Simulation summary

Co3Fe2Si (Cmmm) was studied in DFT (r2SCAN), where its Fe-site V_zz equals -1.11 ×10²¹ V/m², its electric field gradient asymmetry η at the iron nucleus equals 0.46, its Si-site V_zz equals 1.83 ×10²¹ V/m² and its electric field gradient asymmetry η at the silicon nucleus equals 0.15.
Within DFT (r2SCAN), Mg3SnC4O12 (R32) is found to have a Mg-site V_zz of 0.38 ×10²¹ V/m², an electric field gradient asymmetry η at the magnesium nucleus of 0.13, an absolute value of eQV_zz/h at the magnesium nucleus of 1.83 MHz, a highest nuclear quadrupole resonance frequency of magnesium of 0.547 MHz, a Sn-site V_zz of -4.18 ×10²¹ V/m² and an electric field gradient asymmetry η at the tin nucleus of 0.00.
Within r²SCAN+rVV10, Y5Sb2Te2 (Cmce) is found to have a Sb-site V_zz of -4.12 ×10²¹ V/m², an electric field gradient asymmetry η at the antimony nucleus of 0.16, an absolute value of eQV_zz/h at the antimony nucleus of 54.1 MHz, a highest nuclear quadrupole resonance frequency of antimony of 16.2 MHz, a Te-site V_zz of -2.84 ×10²¹ V/m² and an electric field gradient asymmetry η at the tellurium nucleus of 0.74.
Ag2SrGeSe4 (Pmn21) was studied in r²SCAN+rVV10, where its Ge-site V_zz equals 1.55 ×10²¹ V/m², its electric field gradient asymmetry η at the germanium nucleus equals 0.42, its absolute value of eQV_zz/h at the germanium nucleus equals 7.34 MHz and its highest nuclear quadrupole resonance frequency of germanium equals 1.21 MHz.
Within r²SCAN+rVV10, PdPbBr6 (C2/c) is found to have a Pb-site V_zz of 11.3 ×10²¹ V/m² and an electric field gradient asymmetry η at the lead nucleus of 0.09.
Within DFT (r2SCAN), La2CoPdN (P4/mmm) is found to have a La-site V_zz of -25.9 ×10²¹ V/m², an electric field gradient asymmetry η at the lanthanum nucleus of 0.12, an absolute value of eQV_zz/h at the lanthanum nucleus of 129 MHz, a highest nuclear quadrupole resonance frequency of lanthanum of 27.6 MHz, a Co-site V_zz of -8.41 ×10²¹ V/m² and an electric field gradient asymmetry η at the cobalt nucleus of 0.16.
WMnAl (I4mm) was studied in DFT (r2SCAN), where its W-site V_zz equals 8.81 ×10²¹ V/m², its electric field gradient asymmetry η at the tungsten nucleus equals 0.03, its Mn-site V_zz equals -1.00 ×10²¹ V/m², its electric field gradient asymmetry η at the manganese nucleus equals 0.05, its absolute value of eQV_zz/h at the manganese nucleus equals 8.01 MHz and its highest nuclear quadrupole resonance frequency of manganese equals 2.40 MHz.
Within r²SCAN+rVV10, C5HF4N (Pnma) is found to have a H-site V_zz of 2.87 ×10²¹ V/m², an electric field gradient asymmetry η at the hydrogen nucleus of 0.05, an absolute value of eQV_zz/h at the hydrogen nucleus of 0.199 MHz, a highest nuclear quadrupole resonance frequency of hydrogen of 0.152 MHz, a N-site V_zz of -8.24 ×10²¹ V/m² and an electric field gradient asymmetry η at the nitrogen nucleus of 0.06.
C14H14CdN6O3S2 (C2/c) was studied in r²SCAN+rVV10, where its Cd-site V_zz equals 8.12 ×10²¹ V/m², its electric field gradient asymmetry η at the cadmium nucleus equals 0.65, its S-site V_zz equals 21.2 ×10²¹ V/m², its electric field gradient asymmetry η at the sulfur nucleus equals 0.19, its absolute value of eQV_zz/h at the sulfur nucleus equals 35.5 MHz and its highest nuclear quadrupole resonance frequency of sulfur equals 17.9 MHz.
Within DFT (r2SCAN), FeCr2S4 (C2/m) is found to have a Fe-site V_zz of -2.23 ×10²¹ V/m², an electric field gradient asymmetry η at the iron nucleus of 0.54, a Cr-site V_zz of -0.85 ×10²¹ V/m², an electric field gradient asymmetry η at the chromium nucleus of 0.26, an absolute value of eQV_zz/h at the chromium nucleus of 3.08 MHz and a highest nuclear quadrupole resonance frequency of chromium of 1.56 MHz.
ZnCaSr2 (P4mm) was studied in DFT (r2SCAN), where its Ca-site V_zz equals 1.05 ×10²¹ V/m², its electric field gradient asymmetry η at the calcium nucleus equals 0.00, its absolute value of eQV_zz/h at the calcium nucleus equals 1.04 MHz, its highest nuclear quadrupole resonance frequency of calcium equals 0.222 MHz, its Zn-site V_zz equals 0.36 ×10²¹ V/m² and its electric field gradient asymmetry η at the zinc nucleus equals 0.00.
Within r²SCAN+rVV10, Ba7PS5 (Cmcm) is found to have a P-site V_zz of -3.52 ×10²¹ V/m² and an electric field gradient asymmetry η at the phosphorus nucleus of 0.71.
Within r²SCAN+rVV10, In2Na2GeS6 (Cc) is found to have a Ge-site V_zz of 1.61 ×10²¹ V/m², an electric field gradient asymmetry η at the germanium nucleus of 0.64, an absolute value of eQV_zz/h at the germanium nucleus of 7.62 MHz and a highest nuclear quadrupole resonance frequency of germanium of 1.23 MHz.
Within DFT (r2SCAN), CoV3Zr2 (R-3m) is found to have a Zr-site V_zz of -4.64 ×10²¹ V/m², an electric field gradient asymmetry η at the zirconium nucleus of 0.00, an absolute value of eQV_zz/h at the zirconium nucleus of 19.7 MHz, a highest nuclear quadrupole resonance frequency of zirconium of 5.92 MHz, a V-site V_zz of 0.64 ×10²¹ V/m² and an electric field gradient asymmetry η at the vanadium nucleus of 0.72.
C13H9NO4 (P-1) was studied in r²SCAN+rVV10, where its N-site V_zz equals 1.92 ×10²¹ V/m², its electric field gradient asymmetry η at the nitrogen nucleus equals 0.26, its absolute value of eQV_zz/h at the nitrogen nucleus equals 0.947 MHz and its highest nuclear quadrupole resonance frequency of nitrogen equals 0.771 MHz.
Li5Zr3S8 (R-3m) was studied in DFT (r2SCAN), where its Zr-site V_zz equals 3.73 ×10²¹ V/m², its electric field gradient asymmetry η at the zirconium nucleus equals 0.07, its absolute value of eQV_zz/h at the zirconium nucleus equals 15.9 MHz and its highest nuclear quadrupole resonance frequency of zirconium equals 4.76 MHz.
Within DFT (r2SCAN), AuAgY2 (P4/mmm) is found to have an Y-site V_zz of 1.25 ×10²¹ V/m², an electric field gradient asymmetry η at the yttrium nucleus of 0.96, an Ag-site V_zz of -1.99 ×10²¹ V/m² and an electric field gradient asymmetry η at the silver nucleus of 0.00.
Within r²SCAN+rVV10, In4Sb3Se (I-42m) is found to have an In-site V_zz of 8.81 ×10²¹ V/m², an electric field gradient asymmetry η at the indium nucleus of 0.02, an absolute value of eQV_zz/h at the indium nucleus of 165 MHz, a highest nuclear quadrupole resonance frequency of indium of 27.4 MHz, a Se-site V_zz of -1.26 ×10²¹ V/m² and an electric field gradient asymmetry η at the selenium nucleus of 0.00.
V2Cr3TlS8 (Cm) was studied in DFT (r2SCAN), where its Tl-site V_zz equals -4.44 ×10²¹ V/m² and its electric field gradient asymmetry η at the thallium nucleus equals 0.04.
BaCe(PO4)2 (C2) was studied in DFT (r2SCAN), where its P-site V_zz equals -2.40 ×10²¹ V/m² and its electric field gradient asymmetry η at the phosphorus nucleus equals 0.44.
Ir3Y3Si (C2/m) was studied in DFT (r2SCAN), where its Si-site V_zz equals 1.58 ×10²¹ V/m² and its electric field gradient asymmetry η at the silicon nucleus equals 0.19.
Within DFT (r2SCAN), Tl3Cu3V2S8 (C2) is found to have a V-site V_zz of -0.68 ×10²¹ V/m², an electric field gradient asymmetry η at the vanadium nucleus of 0.94, an absolute value of eQV_zz/h at the vanadium nucleus of 0.854 MHz and a highest nuclear quadrupole resonance frequency of vanadium of 0.166 MHz.
Within DFT (r2SCAN), TaRuAs (Pnma) is found to have a Ta-site V_zz of -13.7 ×10²¹ V/m², an electric field gradient asymmetry η at the tantalum nucleus of 0.46, an absolute value of eQV_zz/h at the tantalum nucleus of 1048 MHz, a highest nuclear quadrupole resonance frequency of tantalum of 220 MHz, a Ru-site V_zz of 0.67 ×10²¹ V/m² and an electric field gradient asymmetry η at the ruthenium nucleus of 0.96.
Within DFT (r2SCAN), In4RuCa (Pmma) is found to have a Ca-site V_zz of -2.52 ×10²¹ V/m², an electric field gradient asymmetry η at the calcium nucleus of 0.75, an absolute value of eQV_zz/h at the calcium nucleus of 2.48 MHz, a highest nuclear quadrupole resonance frequency of calcium of 0.500 MHz, a Ru-site V_zz of 4.24 ×10²¹ V/m² and an electric field gradient asymmetry η at the ruthenium nucleus of 0.20.